Computed values

polar orthorhombic (Pca21) Hf0.5Zr0.5O2 with Si on 3.12% of the cation sites and Ce on 3.12% of the cation sites (stress-free, one quasi-random Hf15Zr15SiCeO64 cell) was studied in r²SCAN+rVV10, where its effective coordination number (ECN) of Ce equals 6.7, its mean interatomic distance from Ce to its bonded neighbors equals 2.263 angstrom, its effective coordination number (ECN) of O equals 3.3 and its mean interatomic distance from O to its bonded neighbors equals 2.115 angstrom.
Within r²SCAN, interstitial C next to interstitial O in 4H-SiC (P63mc) (net spin 0 μB at charge +2 and 1 μB at charge +1) (remark: such barriers missed their lab check, and real ones can be far lower) is found to have an E_b (Marcus), electron capture, q = +2 of 1.28 eV, a classical hole capture barrier at charge +1 from the configuration coordinate diagram of 0.09 eV and a nonradiative hole capture barrier in the Marcus approximation, charge state +1 before capture of 0.09 eV.
A defect pair of a Hf-for-Zr substitution and an Y-for-Zr substitution (Hf_{Zr}–Y_{Zr}) in m-zirconia (charge +1, spin 1, about C1 symmetry, nucleus: Hf with 7 O at 2.04 to 2.26 Å, part of the defect, 3.83 Å from the atom with the most spin) was studied in HSE, where its net unpaired spin inside the atomic Voronoi polyhedron equals 0.000 electrons.
Within r²SCAN+rVV10//rev-vdW-DF2, the bond scission of adsorbed CH3CH(CH3)OH that gives CH3C(CH3)OH* and H* on platinum (111) (remark: the same calculation in rev-vdW-DF2 missed its lab check; further bonds break past the saddle) is found to have a transition-state energy relative to the adsorbed reactant of 0.53 eV and an energy of the activated complex relative to the reactant in the gas phase of -0.42 eV.
A defect pair of Ge at a substitutional site and Se at a substitutional site (Ge_{Si}–Se_{Si}) in silicon-I (charge +1, spin 1/2, about C3v symmetry, nucleus: Se with 3 Si at 2.49 to 2.51 Å and 1 Ge at 2.66 Å, part of the defect, 2.66 Å from the atom with the most spin) was studied in DD-PBE0 on HSE06 geometries (remark: probably depends on the cell's size; the isotropic part lacks core polarization), where its isotropic ⁷⁷Se hyperfine coupling constant equals 1590 MHz and its axial part b of the ⁷⁷Se hyperfine interaction (A∥ = a_iso + 2b) equals -1.50 MHz.
Within RPBE on r²SCAN geometries, Hf substituting for Ta in amorphous Cu50Ta50 (sample mean, one value per site) (remark: not checked against measurements; a learned potential made the glass; only 2 sites gave a value) is found to have an E_sub (vs. bulk Hf and bulk Ta) of -0.05 eV.
An N atom (in C6H17HfN2O; bonded to 2 C and Hf, and to Ga of the surface) of the adsorbed product of the step O-Hf(NEtMe)3* + H2O → O-Hf(NEtMe)2(OH)* + HNEtMe (earlier: Hf(NEtMe)4 binds at O-H and loses NEtMe as HNEtMe) on InGaZnO4 (amorphous, 6.9 surface OH per nm²) (surface coverage 0.86 nm⁻²) was studied in r²SCAN ΔSCF on r²SCAN+rVV10 geometries (remark: its lab check passed, but had no case like this; one small patch, and a learned potential made the glass; the surface is metastable, as it has a lower form; the product may have lower forms), where its binding energy E_b of the nitrogen 1s level with respect to the vacuum level of the surface without adsorbates (calibrated to one measured line) equals 402.89 eV.
the tetragonal (P42/nmc) phase of ZrO2 with cation-site Sc on 6.25% of cation sites and anion-site Cl on 3.12% of anion sites (unstressed, disorder represented by a single Zr30Sc2O62Cl2 quasirandom cell) was studied in r²SCAN+rVV10 (remark: this method missed its lab check; the tetragonal cell is distorted, and is tetragonal only on average; linear only in small fields; functionals disagree widely), where its average low-frequency dielectric constant at constant strain equals 61.9, its smallest eigenvalue of the static ε_r tensor at zero strain change equals 19.2, its intermediate principal low-frequency dielectric constant at constant strain, ionic plus electronic equals 47.8 and its largest principal low-frequency dielectric constant, clamped (fixed strain) equals 118.6.
Na migration by the vacancy mechanism in OsAl (Pm-3m) (on Al's site, paired with a vacancy of Al) was studied in PBEsol on r²SCAN geometries (remark: not checked against measurements; a lower, disordered structure isn't counted; in the lowest pair an atom of Os has filled the Al vacancy and left its own site empty), where its E_b(solute–vacancy), with E_b > 0 for attraction equals 0.70 eV.
Within DD-PBE0 on HSE06 geometries, a defect pair of a Ca-for-Ga substitution and a Ga self-interstitial (Ca_{Ga}–Ga_{i}) in β-gallium oxide (C2/m, monoclinic) (charge +1, spin 1/2, on the Ga site with 6 O at a mean 2.00 Å, about C1 symmetry, nucleus: O with 4 Ga at 1.89 to 2.11 Å, 1.89 Å from the atom with the most spin) (remark: this charge is never the stable one) is found to have a ¹⁷O isotropic hyperfine coupling constant of -74.2 MHz, an anisotropic ¹⁷O hyperfine coupling constant b (A∥ = a + 2b) of -10.1 MHz, a nuclear quadrupole coupling constant of ¹⁷O of 1.84 MHz and a net unpaired spin inside the atomic Voronoi polyhedron of 0.066 electrons.
the gas-phase oxygen transfer Cu(acac) + N2O → CuO(acac) + N2 (acac: acetylacetonate) was studied in ωB97X-D3(BJ), where its ΔS_rxn at 298 K and 1 bar equals 11.4 J/(mol K) and its zero-point energy correction to the reaction enthalpy equals -9.1 kJ mol⁻¹.
Within PBE0-D4//rev-vdW-DF2, solid Bi(C5H9O)3 (C5H9O has SMILES CC(C)=CC[O-]) (molecules joined by long bonds, space group P21/c, 4 formula units per primitive cell) (remark: the same calculation in rev-vdW-DF2 missed its lab check on differences between like compounds; the crystal's bond lengths may be wrong, to judge by measurements) is found to have a static energy of sublimation ΔE_sub, phonons and molecular vibrations excluded of 171.4 kJ mol⁻¹, a heat of sublimation at 298 K (approximated as static energy − 2RT) of 166.5 kJ mol⁻¹ and a D4 term of the sublimation energy excluding zero-point and thermal effects of 126.3 kJ mol⁻¹.
a C dangling bond (backed by three Si) near the interface of SiO2 on the polar faces of 4H-SiC (model 2) (0.8 Å into the 4H-SiC from interface 2, the C face, (000-1), of 4H-SiC against SiO2, total charge 0, reaction: C• + H2 → C-H + H) was studied in LC-ωPBE (remark: one path at one site in one model; the start is hardly a minimum; the same calculation in HSE06 missed its lab check), where its ΔE_IS vs. DB⁰ + H2(g) equals 0.99 eV.
Within r²SCAN on r²SCAN+rVV10 geometries, a surface Si atom (bonded to 3 O, and to O of the adsorbate; 2.3 Å below the adsorbate-free surface's top heavy atom) beside reacted RuO4 (turned into CH3O4Ru (with CH3 from the slab, on Si)) on α-cristobalite SiO2(101) with a surface Si–CH3 density of 4.9 nm⁻² (surface coverage 0.61 nm⁻²) (remark: other products may be lower) is found to have a Bader charge on Si in the ground state of 3.22 e and a Si Bader charge (core-hole state, incl. hole charge) of 3.48 e.
A Ga atom (with a share of the trapped electrons; neighbours O at 1.87, 1.90 and 1.94 Å; nearest metal Ga at 2.66 Å; 1.6 Å from the defect) at an O vacancy (charge 0; the missing O was bonded to 2 Ga and 1 Zn; nearest metals Ga at 1.5 Å, Ga at 1.6 Å, Zn at 1.9 Å, Ga at 3.5 Å and Zn at 3.5 Å) in amorphous In-Ga-Zn oxide (In:Ga:Zn = 1:3:2) was studied in LAK on r²SCAN geometries (remark: such values missed their lab check; a learned potential made the glass; the sign means little, as η is near 1), where its ⁷¹Ga NMR quadrupolar coupling parameter C_Q equals 14.0 MHz and its electric-field-gradient (EFG) asymmetry η equals 0.92.
Within PW6B95-D3(BJ)//ωB97X-D3(BJ), the product complex of PtF6 + HN(CH3)2 → Pt(N(CH3)2)F5 + HF (gas-phase protolysis) (spin triplet) (remark: not checked against measurements; strong spin-orbit coupling is left out) is found to have an enthalpy at 298 K with respect to the infinitely separated reactants of -328.7 kJ mol⁻¹.
Within r²SCAN, a defect pair of an Al-for-Zn substitution and a S vacancy defect (Al_{Zn}–Vac_{S}) in cubic zinc sulfide (charge -1, atom: S with 1 Al at 2.32 Å and 3 Zn at 2.33 to 2.38 Å, 2.3 Å from the defect) is found to have a ground-state Bader charge of S of -1.16 e and a Δq_Bader(S) relative to the pristine bulk of -0.22 e.
Hg on Mg's site in MgO (Fm-3m) (net spin 1 μB at charge +1 and 0 μB at charge 0) was studied in HSE (remark: such energies were too low in their lab check), where its E_em for electron capture at q = +1 (vertical, if radiative) equals 4.40 eV, its Franck-Condon photoionization energy for electron release from charge 0 equals 6.51 eV and its vertical optical ionization energy, hole to the valence band, initial charge state +1 equals 2.14 eV.
an isolated Au adatom at the A step of stepped Pd(111) (square microfacet) was studied in transition-state theory on r²SCAN+rVV10 with PBEsol's prefactor (remark: this method missed its lab check on barriers; the slab's magnetism may be an artefact; only a scale, as the barrier is under 3 kT), where its terrace hopping rate per path at 250 °C equals 7.3e+10 s⁻¹ and its terrace hopping rate per path at 400 °C equals 1.4e+11 s⁻¹.
Within rev-vdW-DF2, the band of the symmetric C-H stretch of CH3 bonded to Si (3 modes per cell) at the reacting site after the step SiHMe3 → SiMe3* + H* on bare Ir(111) (1.0 nm² cell) (remark: such values missed their lab check in r2SCAN+rVV10; the product may have lower forms) is found to have a mean harmonic wavenumber weighted by IR intensity of 2899 cm^-1.
Al(CH3)ClI* on Al-terminated D0₂₃ (tI16) ZrAl3(110) was studied in rev-vdW-DF2 (remark: some starts fell apart, so it may be short-lived), where its nearest surface Zr distance from adsorbate Al equals 2.92 angstrom, its shortest Al-Al bond length at the adsorbate/surface interface equals 2.96 angstrom, its nearest surface Al distance from adsorbate Cl equals 2.33 angstrom, its nearest surface Al distance from adsorbate I equals 2.74 angstrom, its d_Al–C of the adsorbed species equals 1.98 angstrom and its d_C–H of the adsorbed species equals 1.10 angstrom.
Within LAK on r²SCAN geometries, an O atom (bonded to 1 In and 2 Ga; to 2 In and 2 Ga without the defect; 2.62 Å from the defect) at interstitial H (charge +1; as a hydroxyl; nearest metals Ga at 2.5 Å, In at 2.5 Å, Ga at 2.7 Å, In at 2.7 Å and Ga at 3.0 Å) in amorphous In-Ga oxide (In:Ga = 3:1) (remark: such values missed their lab check; a learned potential made the glass; includes a lasting rearrangement of the glass) is found to have a ¹⁷O quadrupolar coupling constant C_Q of 3.87 MHz.
Within r²SCAN ΔSCF on r²SCAN+rVV10 geometries, an N atom (in C2H6N; bonded to 2 C, and to Al of the surface) of the adsorbed product of the step Ti(NMe2)4 → Ti(NMe2)3* + NMe2* on bare AlN(10-10) (coverage 1.08 per nm²) (remark: not checked against measurements; the product may have lower forms) is found to have a N 1s XPS chemical shift vs. N bonded to 2 C and Ti in gas-phase Ti[N(CH3)2]4 of -0.29 eV, an initial-state part of the N 1s shift (relative to N bonded to 2 C and Ti in gaseous Ti(NMe2)4) of 0.50 eV and a final-state (screening) part of the N 1s shift (relative to N bonded to 2 C and Ti in gaseous Ti(NMe2)4) of -0.79 eV.
Within PW6B95-D3(BJ)//ωB97X-D3(BJ), an intermediate of the gas-phase silylation Ir(hfac)(CO)2 + SiH4 → Ir(SiH3)(CO)2 + Hhfac (singlet, whose only reacting bonds are the old Ir-O and the new Ir-Si; Hhfac: hexafluoroacetylacetone (enol), hfac: hexafluoroacetylacetonate) (remark: not checked against measurements) is found to have an enthalpy at 298 K with respect to the infinitely separated reactants of -25.1 kJ mol⁻¹.